Computed values

Formula & Space group & Case & measured & Functional & Remark & Result \\
\hline
cubic Ac₂Ge₃O₉ & I23 & - & - & r²SCAN & - & net spin moment 0.00 μB/atom \\
HgTl3 & R-3m & - & - & r²SCAN+rVV10 & - & atomic volume 27.9 Å^3/atom \\
K3Au3Sb2 & R-3m & - & - & r²SCAN+rVV10 & - & calculated Kane energy EP of the lowest direct interband transition 4.79 eV; calculated absorption onset offset E_onset − Eg 0.02 eV \\
monoclinic WTeO₅ & P2/c & - & - & r²SCAN+rVV10 & - & E_form -1.75 eV/atom \\
tetragonal Cd₂SbI & P4₁2₁2 & - & - & r²SCAN+rVV10 & - & hole effective mass in the heaviest direction 3.11 m_0; splitting between the top two valence bands at the VBM 0.20 eV; smallest vertical gap to the next band up among states near the conduction band edge 0.98 eV; minimum energy spacing between the highest and second-highest valence bands near the band edge 0.09 eV; splitting between the spin-up and spin-down conduction band minima 0.00 eV; splitting between the spin-up and spin-down valence band maxima 0.00 eV \\
monoclinic nickel phosphide NiP₈ & C2/m & - & - & r²SCAN+rVV10 & - & energy above the lowest-energy combination of other phases 37 meV/atom \\
rhombohedral scandium molybdenum boride ScMo₂B₆ & R3̄m & - & - & linear response in PBEsol & - & electron-phonon coupling constant λ 0.74 \\
La2Lu3Pd2Ag2 & Cmmm & - & - & r²SCAN & - & D_calc 8.99 g cm⁻³; energy above the lowest-energy combination of other phases 87 meV/atom; cohesive energy 4.33 eV/atom; DOS at the Fermi level 0.87 per eV per atom \\
half-Heusler HfIrAs & - & - & - & r²SCAN & - & atomic volume 18.9 Å^3/atom \\
tetragonal yttrium zirconium antimonide YZrSb & I4/mmm & - & - & PET-OMat & - & temperature derivative of pressure at constant volume and 300 K from a machine-learned interatomic potential 2.59 MPa/K \\
monoclinic strontium magnesium zinc phosphide SrMgZn₄P₄ & P2₁/m & - & - & r²SCAN & - & atomic volume 18.9 Å^3/atom \\
cubic cesium lithium indium fluoride Cs₂LiInF₆ & Fm3̄m & - & - & r²SCAN & - & static relative permittivity 12.8 \\
rhombohedral barium lead sulfide BaPbS₂ & R3̄m & - & - & r²SCAN+rVV10 & - & electron band mass 0.34 m_0 \\
trigonal Pb(BH₄)₂ & P3̄m1 & - & - & r²SCAN & - & D_calc 3.28 g cm⁻³; cohesive energy 3.10 eV/atom \\
L11 AgSbTe₂ & - & - & AgSbTe2 (Fm-3m): formation enthalpy -44.5 kJ/mol, or -0.115 eV/atom (298 K, EMF) & r²SCAN+rVV10 & - & E_form -0.10 eV/atom \\
cubic ScN & - & - & - & a calculation of effective masses (r²SCAN on HSE06's structure, without spin-orbit coupling) & - & hole effective mass in the lightest direction 0.42 m_0; hole effective mass in the heaviest direction 0.42 m_0; splitting between the top two valence bands at the VBM 0.00 eV; smallest vertical gap to the next band up among states near the conduction band edge 4.69 eV; minimum energy spacing between the highest and second-highest valence bands near the band edge 0.00 eV; splitting between the spin-up and spin-down conduction band minima 0.00 eV \\
tetragonal Ce₃O₂N₂Te & P4̄m2 & - & - & HSE & - & calculated energy gap 1.50 eV \\
příbramite (CuSbSe₂) & - & - & - & r²SCAN+rVV10 & - & atomic volume 23.5 Å^3/atom \\
LuMn2B6 & Immm & - & - & r²SCAN & - & bulk modulus B0 212 GPa \\
Na2Sn2O3 & Pmn21 & - & - & r²SCAN & - & D_calc 4.46 g cm⁻³; energy above the lowest-energy combination of other phases 107 meV/atom; cohesive energy 4.00 eV/atom \\
monoclinic thulium sulfide Tm₂S₃ & P2₁/m & - & Tm2S3 (cubic): band gap 2.43 eV & HSE & 4f levels left out & calculated energy gap 1.98 eV \\
Na3Hg6Sn4F23 & P1 & - & - & r²SCAN & - & E_form -2.33 eV/atom \\
tiemannite (HgSe) & - & temperature: 300 & - & a constant relaxation time in r²SCAN with spin-orbit coupling & - & undoped Seebeck coefficient at room temperature -51 uV/K \\
rutile-type IrO₂ & - & - & - & GGA-PBEsol & - & phonon-limited resistivity along the most conductive direction at room temperature 7.01 μΩ·cm; resistivity anisotropy ρ_max/ρ_min 1.61; electron-phonon resistivity at 77 K in the Ziman approximation 0.46 μΩ·cm; temperature coefficient of resistivity (TCR) due to electron-phonon scattering at room temperature 0.56 % per K; electron mean free time in the Drude model at room temperature 39.1 fs; unscreened plasma energy ħω_p calculated with the PBEsol functional 3.95 eV \\